Computed values

1. SrBiAsO5 in P-1, neutral Sr vacancy, 32-atom cell: r2SCAN+D3(BJ) net spin moment of the cell 0.000 μB, largest spin moment on one atom 0.265 μB
2. InAl₅PAs₅ in P3m1, neutral missing indium atom, 48-atom cell: DFT-PBEsol net spin moment of the cell 0.945 μB, largest spin moment on one atom 0.308 μB
3. hexagonal ZnS, antimony at the zinc position, 5.56% Sb: DFT (LDA) net spin moment of the cell 0.969 μB, largest spin moment on one atom 0.591 μB
4. CuCNS in P63mc, W substituting for Cu, 1 in 8: AM05 (remark: doubtful: the moment doesn't fit the electron count, so bands are partly filled on this k-mesh) net spin moment of the cell 0.787 μB, largest spin moment on one atom 0.367 μB
5. eulytite (Bi₄Si₃O₁₂), cadmium at the bismuth position, 1 in 8: optPBE-vdW (remark: doubtful: the moment doesn't fit the electron count, so bands are partly filled on this k-mesh) net spin moment of the cell 0.888 μB, largest spin moment on one atom 0.053 μB
6. epsilon-FeSi in P213, Cu substituting for Si, 1 in 16: PBEsol+SOC (remark: doubtful: the moment doesn't fit the electron count, so bands are partly filled on this k-mesh) net spin moment of the cell 15.18 μB, largest spin moment on one atom 1.623 μB, largest orbital moment on one atom, in size 0.052 μB
7. Al₃B₅N₅P₃ in Cm, neutral missing aluminum atom (site 3 of 3), 32-atom cell: HSE06+D3(BJ) (remark: doubtful) net spin moment of the cell 0.500 μB, largest spin moment on one atom 0.203 μB
8. pyrite-type PbO₂, indium at the lead position, 1 in 8: DFT (LDA) (remark: doubtful) net spin moment of the cell 0.000 μB, largest spin moment on one atom 0.000 μB
9. tetragonal AgGaS₂, platinum at the gallium position, 1 in 8: DFT-r2SCAN net spin moment of the cell 3.001 μB, largest spin moment on one atom 1.104 μB
10. HfV₂MoO₁₀ in Pmn2₁, indium at the hafnium position, 1 in 4: DFT-PBEsol net spin moment of the cell 0.997 μB, largest spin moment on one atom 0.101 μB
11. tetragonal PbTiO₃, antimony at the titanium position, 1 in 8: DFT (LDA) (remark: doubtful) net spin moment of the cell 0.001 μB, largest spin moment on one atom 0.001 μB
12. Hf₂GeSiO₈ in C2, neutral missing hafnium atom (site 1 of 2), 24-atom cell: DFT-r2SCAN net spin moment of the cell 4 μB, largest spin moment on one atom 0.635 μB
13. epsilon-InSe, manganese at the indium position (site 1 of 2), 1 in 16: rVV10 net spin moment of the cell 4 μB, largest spin moment on one atom 3.905 μB
14. TeSe₂, phosphorus at the selenium position in a sheet, 1 in 24: SCAN+rVV10 net spin moment of the cell 1 μB, largest spin moment on one atom 0.044 μB
15. BiGaO₃ in Pmc2₁, tin at the bismuth position, 1 in 6: DFT-r2SCAN net spin moment of the cell 1 μB, largest spin moment on one atom 0.179 μB
16. NiSeO₃ in Pnma, neutral missing nickel atom, 40-atom cell: DFT-PBEsol (remark: not the ground state) net spin moment of the cell 12 μB, largest spin moment on one atom 1.535 μB
17. Zn₂SiO₄-II, indium at the silicon position, 1 in 4: WC net spin moment of the cell 1 μB, largest spin moment on one atom 0.123 μB
18. Y₂MnSnO₆ in R3, bismuth at the yttrium position (site 2 of 2), 1 in 8: SOGGA net spin moment of the cell 20 μB, largest spin moment on one atom 4.402 μB
19. rhombohedral double perovskite Ba₂BiTaO₆, tellurium at the bismuth position, 1 in 4: r2SCAN+rVV10 net spin moment of the cell 1 μB, largest spin moment on one atom 0.136 μB
20. La₂CoCrO₆ in R3̄, neutral missing lanthanum atom, 40-atom cell: SOGGA net spin moment of the cell 8.997 μB, largest spin moment on one atom 2.101 μB
21. K₄Cu₂SbBi in Amm2, silicon at the antimony position, 1 in 4: DFT-PBEsol (remark: doubtful) net spin moment of the cell 0.500 μB, largest spin moment on one atom 0.075 μB
22. La3CuGeS7 in P63, Bi substituting for S (site 2 of 3), 1 in 14: r2SCAN+D3(BJ)-ATM net spin moment of the cell 1 μB, largest spin moment on one atom 0.229 μB
23. In4Ga3Sb7 in Cm, neutral Sb-on-Ga antisite (site 1 of 3), 42-atom cell: DFT-HSE06 (remark: doubtful) net spin moment of the cell 0.500 μB, largest spin moment on one atom 0.084 μB
24. AsNbO₄ in P2₁, neutral missing arsenic atom, 24-atom cell: TASK net spin moment of the cell 1 μB, largest spin moment on one atom 0.271 μB